Simulation summary

PBEsol run on zirconium titanium oxide (ZrTi3O8) (C222) finished: volume = 12 Å³ per atom
GW (G0W0@PBE) run on barium zirconium titanium oxide (Ba2ZrTiO6) (Fm-3m), 5 GPa finished: calculated smallest direct gap = 3.779 eV